First-principles data

r2SCAN+rVV10 run on initially clean InP(110) after adsorption of 4.1 Cl atoms per nm², simulation cell with a 1.47 nm² cross-section parallel to the surface (remark: a rebuilt layer, which a real surface needn't reach; this method missed its lab check on level shifts) finished: Ev of the slab's upper half relative to E_vac = -6.67 eV, local LUMO energy in the slab's upper half (vacuum level as zero) = -5.25 eV
r2SCAN + one-dimensional multiphonon theory with HSE06 coupling run on zinc-blende SiGe (F-43m), boron interstitial, alloy with ordered site occupancy, spin-only moment 1 μ_B at charge state 0, 0 μ_B at charge state -1, higher-energy metastable configuration at charge state -1 (remark: one charge is never the lowest (negative U); a lower electronic state was found; such values missed their lab check badly, and real capture can be far faster) finished: σn(T = 300 K) for direct multiphonon capture of an electron at a defect of charge 0 = 3.6e-15 cm²